First-principles data

| Compound | Space group | Case | Functional | Remark | Result | measured |
|---|---|---|---|---|---|---|
| TlRuF$_6$ | R-3, #148 | Ru-site Co, 1 of 4 replaced | r²SCAN+rVV10 | doubtful: the run may have ended in a false, metastable or unconverged electronic or spin state | substitution energy 2.5 eV | - |
| Ir$_2$Fe | P-3m1, #164 | - | DFT-PBEsol | - | density of states within about 0.4 eV of the Fermi level 1.068 states/eV per atom; spin polarisation near the Fermi level -0.95 %; largest spin moment on one atom 2.348 μB | - |
| (11-20)-oriented HfSc$_3$C$_2$Sb$_2$ surface | P3m1, #156 | slab thickness = 8.4 Å | DFT-PBEsol | doubtful: this method may have relaxed the cell to another structure than the given one | density of states within about 0.2 eV of the Fermi level 0.556 states/eV per atom | - |
| InSc$_2$YN | P2/m, #10 | Sc-site Ti, 1 of 12 replaced | DFT-HSE06 | - | density of states within about 0.4 eV of the Fermi level 0.430 states/eV per atom | - |
| Co$_2$MnMo | P4/mmm, #123 | neutral H interstitial, supercell size: 32 atoms | DFT-PBEsol | doubtful | net spin moment of the cell 8.05 μB | - |
| (010)-oriented Ga$_6$P$_2$As$_3$Sb surface | Cm, #8 | slab thickness = 12.0 Å | DFT (LDA) | doubtful: it includes the strain energy of another functional's geometry | surface energy 0.8 J/m² | - |
| (100)-oriented InCuS$_2$ surface | Pnma, #62 | slab thickness = 6.4 Å | PBEsol+D3 | - | electron affinity 4.4 eV | InCuS2 (chalcopyrite, I-42d): electron affinity = 4.04 eV |
| NbPdGa | I4mm | (110) surface, 8.2 Å film | DFT-HSE06 | - | density of states within about 0.2 eV of the Fermi level 0.498 states/eV per atom | - |
| Nb$_2$TiSnS$_8$ | Cm, #8 | 2D sheet, 1L nanosheet | r²SCAN+D3(BJ) | - | cleavage energy 0.4 J/m² | - |
| NbOCl$_2$Br | C2, #5 | neutral vacant Nb site, supercell size: 30 atoms | rVV10 | - | largest shift of a host atom 1.912 Å | - |
| In$_3$AuRh$_2$Y$_3$ | P31m, #157 | neutral Au-on-Rh antisite, 27-atom supercell, referenced to the pure elements | SCAN+rVV10 | doubtful: it includes the strain energy of another functional's geometry | defect formation energy -0.7 eV | - |
| PbPd$_2$Sc$_2$ | P4/mbm, #127 | Pb-site Zn, 1 of 6 replaced | DFT-r2SCAN | - | density of states within about 0.4 eV of the Fermi level 0.539 states/eV per atom | - |
| Pd$_5$Se$_8$ | I-4m2, #119 | neutral vacant Se site (3-fold site), Pd-rich limit, 26-atom supercell | DFT-HSE06 | doubtful: it includes the strain energy of another functional's geometry | defect formation energy 0.1 eV | - |
| Al$_3$ScSe$_4$Te$_2$ | C2, #5 | - | DFT-PBEsol | - | mean distance from Sc to its 6 nearest neighbours 2.733 Å; mean distance from Al to its 6 nearest neighbours 2.640 Å | - |
| Ga5P2AsSb2 | Imm2 | - | WC | - | calculated band gap 0.2 eV | - |
| antiperovskite PtFe$_3$N | - | - | HSEsol | - | largest spin moment on one atom 2.973 μB | - |